ScPtRhZn [#119] by HSE06 -> lowest zone-center optical phonon frequency (negative if imaginary) 143.1 cm^-1
PtNi3Al4 [Im-3m] by r²SCAN -> mean atomic volume 12.5 Å³ per atom
Ni2CuAl [#47] by r²SCAN -> electron-phonon interaction constant lambda 0.137, electron mean free path (EMFP) at room temperature 21.27 nm
RhCu2Ga [#123], +2% uniaxial strain parallel to [110] by r2SCAN+SOC -> theoretical bandgap 0.00 eV
NaCl-type copper monoxide by r2SCAN+D3(BJ) -> unit-cell parameter a 4.169 angstrom, crystallographic density Dx 7.292 g cm⁻³, avg. NN distance rNN 2.084 angstrom, average distance from Cu to its 6 nearest neighbors 2.084 angstrom [measured: CuO (C2/c): density 6.4 g/cm³ (293 to 298 K)]
ScGe2SbSe5 [#8] by PET-OMat-S (machine-learned potential) (remark: without LO-TO splitting) -> top zone-centre optical mode 230 cm^-1
InNbCu4 [#216] by optB88-vdW (remark: doubtful: a missing or small moment may come from starting with too little spin, or none) -> total magnetic moment per atom 0.00 Bohr magnetons per atom
NbTa2Mo [#225], with the lattice vectors of NbW2Mo by HSE12s+SOC -> average DOS within approximately ±0.2 eV of the Fermi level 0.934 states/eV per atom, mean magnitude of the group velocity on the Fermi surface 6.620 10⁵ m/s
ordered GeS0.75Te0.25 [#160] by vdW-DF3-opt1 -> mean atomic volume 24.4 Å³ per atom
SrCdSi [#119] by r²SCAN -> (ρλ)_c 58.28 10⁻¹⁶ Ω m²
Hf2ZrRh [#123] by rVV10 -> lowest zone-center optical phonon frequency (negative if imaginary) 82.04 cm^-1
Ce2TiAlO6 [#148] by HISS -> mean atomic volume 11.4 Å³ per atom
YGaOSe2 [#129] by HISS+SOC -> mean atomic volume 19.3 Å³ per atom
Sc2Ti4O11 [#12] by GGA-PBEsol -> mean atomic volume 11.7 Å³ per atom
ZrZn3 [#221] by MACE-MPA-0 (machine-learned potential) (remark: without LO-TO splitting) -> top zone-centre optical mode 178 cm^-1
PdPtNi2 [#123], with the lattice vectors of FePtNi2 by SevenNet-0 (machine-learned potential) (remark: without LO-TO splitting) -> top zone-centre optical mode 254 cm^-1